Compound	Space group	Method	Effective mass of electrons [m_0]
monoclinic C8H7CuO2S	Pc	r2SCAN+rVV10	1.20
monoclinic Cd5HgO6	C2/m	HSE06 + spin-orbit coupling	0.15